First-principles data

PBEsol ΔSCF on r²SCAN+rVV10 geometries gives a surface Mo atom (bonded to 2 O and 10 Mo, and to C of the adsorbate; 1.1 Å below the adsorbate-free surface's top heavy atom) beside reacted AlMe3 (split into C2H6Al (on O) and CH3 (on Mo)) on Mo(110) slab with a p(2×1) array of O adatoms in threefold-coordinated hollows (½ monolayer) (0.89 nm⁻² coverage) (remark: its lab check passed, but had no case like this; other products may be lower) a BE(Mo 3d5/2) relative to the Fermi edge with single-line experimental calibration of 228.32 eV and a Mo 3d5/2 CLS relative to the substrate component of 0.43 eV.